Calculated properties

Within hybrid DFT (HSE06), V_Ga near the HfO2/GaAs(110) interface (d = 5.0 Å from interface 2 into GaAs, bottom (110) face of GaAs facing HfO2, 4-fold As coordination) (remark: one site in one model) is found to have a net spin moment, q = -2 of 1 Bohr magnetons, a nearest As–As spacing across the vacancy for q = -2 of 3.43 angstrom and a highest Hirshfeld atomic spin density, on As, q = -2 of 0.51 Bohr magnetons.
Substitutional Au complexed with substitutional N in diamond cubic elemental silicon in Fd-3m, #227 (total magnetization (μB): 2 for q = 0, 1 for q = -1) was studied in DD-r²SCAN + one-dimensional multiphonon theory with HSE06 coupling (remark: the spin is unsure; from an extrapolated curve; other routes probably dominate; such values missed their lab check badly, and real capture can be far faster), where its hole trapping cross-section at 300 K, direct multiphonon mechanism, trap charge -1 before capture equals 3.8e-21 cm².
monoclinic (P21/c) Hf0.5Zr0.5O2 with Sr on 3.12% of the cation sites and compensating vacancies on 1.56% of the O sites (clamped to the polar phase's (001) plane at 0% biaxial strain, in its own lowest orientation, one quasi-random Zr16Hf15SrO63 cell) was studied in r²SCAN+rVV10 (remark: not checked against measurements), where its film energy relative to the polar orthorhombic phase (Pca2_1) film equals -20.4 meV per formula unit.
Within r²SCAN+rVV10, the band of the Hf-O stretch of OH bonded to Hf and O (mixed with the skeletal bend at O bonded to Hf and O; one mode per cell) at the reacting site after the step O-HfCl3* + H2O2 → O-HfCl2(OOH)* + HCl (earlier: HfCl4 binds at O-H and loses Cl as HCl) on α-cristobalite SiO2(101) surface with 4.9 single silanol groups per nm² (A_cell = 1.6 nm²) (remark: the product may have lower forms) is found to have a d_avg of the bonds involved in the stretching mode of 2.252 angstrom and a Cartesian spring constant between the bonded atoms along the internuclear axis of 4.6 eV/Å².